Calculated properties

Crystal; Space group; Method; Remark; Result
Ba2Sr2Li3AgAs4; Imm2; DFT-r2SCAN; -; "hole effective mass (harmonic mean over directions) 0.430 m₀; G_Hill 32.46 GPa; Hill-averaged Young's modulus 77.90 GPa; ω_max(Γ) of the simulation cell 411.1 1/cm; Ba4Li3AgAs4–Sr4Li3AgAs4 mixing energy (Imm2 endmembers as reference) 8.696 meV atom⁻¹; VRH Poisson's ratio 0.200"
BaSrZnMoO6; F-43m; DFT-PBEsol; doubtful; hole effective mass (harmonic mean over directions) 0.729 m₀
CsInBr2; R-3m; DFT (LDA); doubtful; hole effective mass (harmonic mean over directions) 1.449 m₀
Cs2NaNbSe4; I-42m; MS1; -; hole effective mass (harmonic mean over directions) 1.538 m₀
SnGe2SiO8; P-4; DFT-r2SCAN; doubtful; hole effective mass (harmonic mean over directions) 4.544 m₀
Li12Bi3Sb; Pm-3m; DFT-r2SCAN; -; "hole effective mass (harmonic mean over directions) 0.252 m₀; Li3Sb–Li3Bi mixing energy (Fm-3m endmembers as reference) 0.945 meV atom⁻¹"
Na8SeO3; Pm-3m; DFT (LDA); doubtful; hole effective mass (harmonic mean over directions) 1.775 m₀
Na2LiWO3F3; R3; AK13; doubtful; hole effective mass (harmonic mean over directions) 8.168 m₀
KMg4P3; P4/mmm; DFT-r2SCAN; doubtful; hole effective mass (harmonic mean over directions) 0.781 m₀
Al4NP2As; R3m; MGGAC; -; hole effective mass (harmonic mean over directions) 0.409 m₀
KIrTe2; P-3m1; DFT-r2SCAN; -; hole effective mass (harmonic mean over directions) 1.271 m₀
Zr2Pt2GeSi; R3m; HLE17; -; hole effective mass (harmonic mean over directions) 0.439 m₀
Al3PAs2; P3m1; DFT-r2SCAN; -; hole effective mass (harmonic mean over directions) 0.304 m₀
BaGe2O5; P-1; vdW-DF3-opt2; doubtful; hole effective mass (harmonic mean over directions) 2.504 m₀
K2BaSrSb2; P-4m2; DFT-r2SCAN; -; hole effective mass (harmonic mean over directions) 1.219 m₀
Zn2Si2SbAs3; C2; MGGAC; -; hole effective mass (harmonic mean over directions) 0.245 m₀